DFT results

DFT (r2SCAN) predicts that MnV5B8 (space group C2, #5) has an average bond length from Mn to its 7 closest atoms of 2.212 Å and an average bond length from V to its 7 closest atoms of 2.248 Å.